First-principles data

r2SCAN+rVV10 run on Ba2YS3 (C2/m) finished: Ba-projected ⟨ωph⟩ = 95 1/cm, Y-projected ⟨ωph⟩ = 127 1/cm, S-projected ⟨ωph⟩ = 213 1/cm
r2SCAN+rVV10 run on BeCdSn2As4 (I-42m, #121) finished: Be-projected ⟨ωph⟩ = 462 1/cm, Cd-projected ⟨ωph⟩ = 106 1/cm, Sn-projected ⟨ωph⟩ = 135 1/cm, As-projected ⟨ωph⟩ = 171 1/cm
r2SCAN+rVV10 run on InSbSe3 (Pnma, #62) finished: In-projected ⟨ωph⟩ = 112 1/cm, Sb-projected ⟨ωph⟩ = 101 1/cm, Se-projected ⟨ωph⟩ = 135 1/cm
r²SCAN run on ZnCrN2 (Pna2_1, #33) finished: average phonon frequency = 373 1/cm, Debye characteristic temperature from the first moment of the phonon spectrum = 716 K, widest phononic band gap = 97 1/cm, energy of zero-point lattice vibrations = 69.4 meV atom⁻¹, constant-volume specific heat capacity at 298 K = 0.512 J/g·K
r2SCAN+rVV10 run on CuC2N3 (Cmcm, #63) finished: Cu-projected ⟨ωph⟩ = 148 1/cm, C-projected ⟨ωph⟩ = 842 1/cm, N-projected ⟨ωph⟩ = 615 1/cm
r2SCAN+U run on brownmillerite Sr2MnGaO5 finished: Sr-projected ⟨ωph⟩ = 149 1/cm, Mn-projected ⟨ωph⟩ = 270 1/cm, Ga-projected ⟨ωph⟩ = 248 1/cm, O-projected ⟨ωph⟩ = 400 1/cm
r2SCAN+rVV10 run on SnTeSe4 (P2/m, #10) finished: Sn-projected ⟨ωph⟩ = 123 1/cm, Te-projected ⟨ωph⟩ = 110 1/cm, Se-projected ⟨ωph⟩ = 126 1/cm
r2SCAN+rVV10 run on Cd2SnSiAs4 (I-42m) finished: Cd-projected ⟨ωph⟩ = 104 1/cm, Sn-projected ⟨ωph⟩ = 127 1/cm, Si-projected ⟨ωph⟩ = 319 1/cm, As-projected ⟨ωph⟩ = 170 1/cm
r2SCAN+U run on Ba2InMoO6 (I4/mmm, #139) finished: Ba-projected ⟨ωph⟩ = 102 1/cm, In-projected ⟨ωph⟩ = 186 1/cm, Mo-projected ⟨ωph⟩ = 259 1/cm, O-projected ⟨ωph⟩ = 366 1/cm
r²SCAN run on SrAl2SiO3N2 (P212121) finished: Sr-projected ⟨ωph⟩ = 117 1/cm, Al-projected ⟨ωph⟩ = 480 1/cm, Si-projected ⟨ωph⟩ = 551 1/cm, O-projected ⟨ωph⟩ = 471 1/cm, N-projected ⟨ωph⟩ = 632 1/cm
r²SCAN run on double perovskite La2MgIrO6 finished: La-projected ⟨ωph⟩ = 123 1/cm, Mg-projected ⟨ωph⟩ = 345 1/cm, Ir-projected ⟨ωph⟩ = 191 1/cm, O-projected ⟨ωph⟩ = 399 1/cm
r2SCAN+U run on Al2VO5 (Cmcm, #63) finished: Al-projected ⟨ωph⟩ = 411 1/cm, V-projected ⟨ωph⟩ = 344 1/cm, O-projected ⟨ωph⟩ = 492 1/cm
r2SCAN+U run on Ba2FeO4 (P2_1/c, #14) finished: Ba-projected ⟨ωph⟩ = 98 1/cm, Fe-projected ⟨ωph⟩ = 314 1/cm, O-projected ⟨ωph⟩ = 343 1/cm
r2SCAN+rVV10 run on SrCd2Sb2 (P-3m1, #164) finished: Sr-projected ⟨ωph⟩ = 100 1/cm, Cd-projected ⟨ωph⟩ = 87 1/cm, Sb-projected ⟨ωph⟩ = 108 1/cm
r2SCAN+U run on K2Fe(SO4)2·2H2O (P-1, #2) finished: K-projected ⟨ωph⟩ = 123 1/cm, Fe-projected ⟨ωph⟩ = 195 1/cm, H-projected ⟨ωph⟩ = 1705 1/cm, S-projected ⟨ωph⟩ = 676 1/cm, O-projected ⟨ωph⟩ = 479 1/cm
r²SCAN run on Ba2HfO2S2 (I4/mmm, #139) finished: Ba-projected ⟨ωph⟩ = 104 1/cm, Hf-projected ⟨ωph⟩ = 131 1/cm, O-projected ⟨ωph⟩ = 335 1/cm, S-projected ⟨ωph⟩ = 235 1/cm
r²SCAN run on Ca3Cu2O4Cl2 (I4/mmm, #139) finished: Ca-projected ⟨ωph⟩ = 194 1/cm, Cu-projected ⟨ωph⟩ = 229 1/cm, O-projected ⟨ωph⟩ = 377 1/cm, Cl-projected ⟨ωph⟩ = 155 1/cm
r²SCAN run on ε-VO(PO4) (Cc, #9) finished: V-projected ⟨ωph⟩ = 369 1/cm, P-projected ⟨ωph⟩ = 629 1/cm, O-projected ⟨ωph⟩ = 507 1/cm
r2SCAN+U run on defect antifluorite Li6CoO4 finished: Li-projected ⟨ωph⟩ = 453 1/cm, Co-projected ⟨ωph⟩ = 209 1/cm, O-projected ⟨ωph⟩ = 393 1/cm
r²SCAN run on ScPtP (Pnma, #62) finished: Sc-projected ⟨ωph⟩ = 224 1/cm, Pt-projected ⟨ωph⟩ = 85 1/cm, P-projected ⟨ωph⟩ = 298 1/cm
r²SCAN run on Zr4Zn2O (C2/m) finished: Zr-projected ⟨ωph⟩ = 154 1/cm, Zn-projected ⟨ωph⟩ = 155 1/cm, O-projected ⟨ωph⟩ = 387 1/cm
r2SCAN+U run on VSiO3 (C2/c, #15) finished: V-projected ⟨ωph⟩ = 255 1/cm, Si-projected ⟨ωph⟩ = 583 1/cm, O-projected ⟨ωph⟩ = 524 1/cm
r²SCAN run on Be2SiO4 (R-3) finished: Be-projected ⟨ωph⟩ = 667 1/cm, Si-projected ⟨ωph⟩ = 600 1/cm, O-projected ⟨ωph⟩ = 564 1/cm
r²SCAN run on BiRuSe (P21/c) finished: Bi-projected ⟨ωph⟩ = 107 1/cm, Ru-projected ⟨ωph⟩ = 194 1/cm, Se-projected ⟨ωph⟩ = 191 1/cm
r²SCAN run on antifluorite Be2C finished: Be-projected ⟨ωph⟩ = 607 1/cm, C-projected ⟨ωph⟩ = 661 1/cm
r²SCAN run on Pd2O2F3 (C2/c, #15) finished: Pd-projected ⟨ωph⟩ = 236 1/cm, O-projected ⟨ωph⟩ = 468 1/cm, F-projected ⟨ωph⟩ = 305 1/cm
r2SCAN+rVV10 run on ZnCr2Te4 (Fd-3m, #227) finished: Zn-projected ⟨ωph⟩ = 135 1/cm, Cr-projected ⟨ωph⟩ = 211 1/cm, Te-projected ⟨ωph⟩ = 117 1/cm
r2SCAN+rVV10 run on ordered W0.5Mo0.5TeS (P-6m2, #187) finished: average phonon frequency = 214 1/cm, Debye characteristic temperature from the first moment of the phonon spectrum = 411 K, widest phononic band gap = 54 1/cm, energy of zero-point lattice vibrations = 39.8 meV atom⁻¹, constant-volume specific heat capacity at 298 K = 0.225 J/g·K
r²SCAN run on KGaP4O12 (C2/m, #12) finished: K-projected ⟨ωph⟩ = 107 1/cm, Ga-projected ⟨ωph⟩ = 234 1/cm, P-projected ⟨ωph⟩ = 645 1/cm, O-projected ⟨ωph⟩ = 537 1/cm
r²SCAN run on Sr3V2O3S4 (P6_3, #173) finished: average phonon frequency = 256 1/cm, Debye characteristic temperature from the first moment of the phonon spectrum = 491 K, widest phononic band gap = 324 1/cm, energy of zero-point lattice vibrations = 47.6 meV atom⁻¹, constant-volume specific heat capacity at 298 K = 0.474 J/g·K
r2SCAN+rVV10 run on Ba3AlAs3 (Cmce, #64) finished: Ba-projected ⟨ωph⟩ = 80 1/cm, Al-projected ⟨ωph⟩ = 282 1/cm, As-projected ⟨ωph⟩ = 127 1/cm
r²SCAN run on LaCo2B2 (I4/mmm, #139) finished: La-projected ⟨ωph⟩ = 104 1/cm, Co-projected ⟨ωph⟩ = 262 1/cm, B-projected ⟨ωph⟩ = 525 1/cm